Calculated properties

| crystal | case | functional | remark | log10(R_Cu(111)/R_SiO2) for uptake at 150 °C | log10(R_Cu(111)/R_SiO2) for uptake at 250 °C | log10(R_Cu(111)/R_SiO2) for uptake at 350 °C |
|---|---|---|---|---|---|---|
| clean (111) surface of copper in comparison with amorphous SiO2 bearing 4.1 OH per square nanometer | initial uptake of (cyclopentadienyl)tris(dimethylamido)hafnium after the inhibitor pyridine (100 Pa; a full layer wherever it stays), precursor at 10 Pa | transition-state theory on optB88-vdW//r2SCAN+rVV10 (no better than guessing on published processes) | r2SCAN+rVV10 missed its lab check on sticking probabilities; first steps on ideal surfaces, not a film's selectivity; one patch of a glass that a learned potential made; the slab has a lower form; this approach missed its lab check on selectivity; uptake on Cu(111) is rough | -0.1 | -0.8 | -1.6 |